Simulation summary

Formula	Space group	Theory	Result
Rb2ThI2Cl4	I4/mmm	r2SCAN+rVV10	mean atoms-in-molecules (AIM) charge on Rb 0.88 e; mean atoms-in-molecules (AIM) charge on Th 2.47 e; mean atoms-in-molecules (AIM) charge on I -0.65 e; mean atoms-in-molecules (AIM) charge on Cl -0.73 e
tetragonal Ir5Mn2GeB2	P4/mbm	r2SCAN meta-GGA	Mn 3d PDOS at E_F (states/eV/Mn atom) 0.11; Ir 5d PDOS at E_F (states/eV/Ir atom) 0.19; Ge 4s PDOS at E_F (states/eV/Ge atom) 0.021; Ge 4p PDOS at E_F (states/eV/Ge atom) 0.071; B 2p PDOS at E_F (states/eV/B atom) 0.071
monoclinic VTiNaO5	C2/c	r2SCAN meta-GGA	VB1–VB2 splitting 0.00 eV
Ti5Nb5Sb6	Amm2	r2SCAN meta-GGA	E_f -0.4 eV/atom